{"compound": "MoSbO5", "space_group": "P1, no. 1", "method": "r2SCAN+rVV10", "atomic volume [Å³/atom]": 12.4}
{"compound": "Fe32AsSe8S23", "space_group": "Cm, no. 8", "method": "r²SCAN", "atomic volume [Å³/atom]": 20.2}
{"compound": "Ga3S7", "space_group": "Cc, no. 9", "method": "r2SCAN+rVV10", "atomic volume [Å³/atom]": 23.3}
{"compound": "Fe2Co", "space_group": "P-3m1, no. 164", "method": "r²SCAN", "atomic volume [Å³/atom]": 11.5}
{"compound": "Mg2Sc2Te5", "space_group": "C2/m", "method": "r²SCAN", "atomic volume [Å³/atom]": 28.7}
{"compound": "ScAg3Sb2", "space_group": "P4mm", "method": "r2SCAN+rVV10", "atomic volume [Å³/atom]": 21.2}
{"compound": "Li3NbO3", "space_group": "Pnma, no. 62", "method": "r²SCAN", "atomic volume [Å³/atom]": 9.4}
{"compound": "TlAgSn2Te2", "space_group": "P3m1, no. 156", "method": "r2SCAN+rVV10", "atomic volume [Å³/atom]": 34.7}